Simulation summary

Compound  Space group  Case  Method  Remark  Nuclear quadrupole coupling constant C$_{Q}$ of ⁴⁷Ti [MHz]
rutile titanium(IV) oxide  P4$_{2}$/mnm  molybdenum substituting for titanium, charge -1, spin 3/2, about D2h symmetry, nucleus: Ti with 6 O at 1.90 to 2.01 Å, 2.95 Å from the atom with the most spin, mean of 2 alike  DD-PBE0 on HSE06 geometries  not checked against measurements  21.7